Computed values

When a Si-for-Sb substitution (Si_Sb) in BiSbTe (#62) (1 out of 8) is calculated with r²SCAN+D3(BJ)-ATM+SOC, the substitution energy is 1.2 eV.
When Sc substituting for Ca in rock-salt CaO (Fm-3m) (1 in 16) is calculated with HSE06 hybrid DFT (remark: doubtful: it includes the strain energy of another functional's geometry), the substitution energy is 0.8 eV.
When Bi substituting for Nb in Nb2C (P-3m1) (1 in 18) is calculated with r2SCAN meta-GGA, the substitution energy is 4.2 eV.
We ran SCAN+rVV10 on a Mg-for-Pb substitution (Mg_Pb) in lead diselenide (#140) (1 out of 8) (remark: doubtful: it includes the strain energy of another functional's geometry) and found that its substitution energy is -1.0 eV.
We ran DFT (PBEsol) on N substituting for C (site 2 of 2) in Zr5NbC6 (C2/m) (1 in 18) and found that its substitution energy is -2.0 eV.
When an Al-for-Ge substitution (Al_Ge) (next to 1 S and 2 Se) in Ge7S3SeTe3 (#1) (1 out of 14) is calculated with HSE06 hybrid DFT (remark: doubtful: it includes the strain energy of another functional's geometry), the substitution energy is -0.8 eV.
We ran rVV10 on Bi substituting for Sb (3-fold site) in Sb2AsSe2 (C2/m) (1 in 12) and found that its substitution energy is -0.1 eV.
We ran DFT (PBEsol) on an Os-for-Ru substitution (Os_Ru) in RuAl2 (#70) (1 out of 8) and found that its substitution energy is 0.4 eV.
When Sn substituting for Pd in PdBiSe (P213) (1 in 8) is calculated with r2SCAN meta-GGA, the substitution energy is 1.1 eV.
We ran HSE06 hybrid DFT on a Pb-for-Ga substitution (Pb_Ga) in Ta10Ga6C (#162) (1 out of 12) and found that its substitution energy is 2.2 eV.
When Cd substituting for Ca in Ca6Ag16N (Im-3m) (1 in 12) is calculated with HSE06 hybrid DFT, the substitution energy is 1.2 eV.
We ran MS-B86bl on Re substituting for Al in B2 RuAl (Pm-3m) (1 in 16) (remark: doubtful: it includes the strain energy of another functional's geometry) and found that its substitution energy is 0.9 eV.
When Pb substituting for Ga in GaSBr (Pmn21) (1 in 8) is calculated with DFT-LDA (remark: doubtful: it includes the strain energy of another functional's geometry), the substitution energy is 1.9 eV.
When a Se-for-I substitution (Se_I) in NaICl2 (#194) (1 out of 8) is calculated with SCAN (remark: doubtful: it includes the strain energy of another functional's geometry), the substitution energy is 1.4 eV.
When a Sb-for-Nb substitution (Sb_Nb) (site 2 of 2) in TaNb2MoS8 (#1) (1 out of 4) is calculated with rVV10, the substitution energy is 4.7 eV.
When an In-for-Ca substitution (In_Ca) in CaScAuSe3 (#11) (1 out of 4) is calculated with PET-OMat-S (machine-learned potential), the substitution energy is 3.3 eV.